DFT results

When a Br atom (bonded to Zr; accepting 2 H bonds from O; one of 4 alike) of intact adsorbed ZrBr4 on hydroxylated alpha-phase Al₂O₃ (0001) with 15.3 × 10¹⁴ bridging OH groups per cm² (adsorbate coverage of 0.73 per nm²) is calculated with r2SCAN ΔSCF on r2SCAN+rVV10 geometries (remark: not checked against measurements), the core-level Br 3d5/2 binding-energy shift (relative to Br bonded to Zr in gaseous ZrBr4) is -3.69 eV, the initial-state part of the Br 3d5/2 shift (relative to Br bonded to Zr in gaseous ZrBr4) is -2.81 eV and the final-state (screening) part of the Br 3d5/2 shift (relative to Br bonded to Zr in gaseous ZrBr4) is -0.88 eV.
We ran PBEsol ΔSCF on r2SCAN+rVV10 geometries on a Br atom (bonded to 3 Ru of the surface; one of 2 alike) of reacted SiBr4 (split into Br2Si (on O and Ru) and 2 × Br (on Ru)) on Ru(0001) surface with a 1/4 ML p(2×2) oxygen adlayer in hcp hollow sites (adsorbate coverage of 0.99 per nm²) (remark: not checked against measurements; other products may be lower) and found that its core-level Br 3d5/2 binding-energy shift (relative to Br bonded to Si in gaseous SiBr4, after adding the adsorbate-free surface's work function) is -2.15 eV.